Computed values

elementary step CH₃OH* → CH₃O* + H* over Ru(0001) in the presence of 1.3 adsorbed PhEt molecules per nm², 1.59 nm² cell, PhEt: ethylbenzene by harmonic transition-state theory on RPBE//rev-vdW-DF2 (remark: any barrier to entering the layer is left out) -> log10 of the reaction probability per collision from the gas (300 °C, if the layer doesn't block it) -8.8
HCl(ads) → Cl(ads) + H(ads) on Mo(110) with 8.0 Cl atoms per nm² preadsorbed, in-plane cell area 1.12 nm² by harmonic transition-state theory on r2SCAN+rVV10//rev-vdW-DF2 (remark: the same calculation in rev-vdW-DF2 missed its lab check on clean surfaces' barriers; the layer rearranges into a higher form than its reference, and a lower one may exist; any barrier to entering the layer is left out; the saddle is mainly another motion than the bond's breaking) -> log10 of the reaction probability per collision from the gas (300 °C, if the layer doesn't block it) -4.8
Rh(CH₂CHCH₂)₃* → Rh(CH₂CHCH₂)₂* + CH₂CHCH₂* on NH-precovered Rh(111) (5.7 NH/nm²), in-plane cell area 1.57 nm² by harmonic transition-state theory on optB88-vdW//rev-vdW-DF2 (remark: the same calculation in rev-vdW-DF2 missed its lab check on clean surfaces' barriers; any barrier to entering the layer is left out; no saddle, and the path may rise further; may be too fast, as any rise to the separated fragments isn't counted) -> log10 of the reaction probability per collision from the gas (300 °C, if the layer doesn't block it) -4.3
the reaction HCl* → Cl* + H* on Ir(111) precovered with 5.8 O per nm², 1.03 nm² cell by harmonic transition-state theory on RPBE//rev-vdW-DF2 (remark: any barrier to entering the layer is left out) -> log10 of the reaction probability per collision from the gas (300 °C, if the layer doesn't block it) -4.7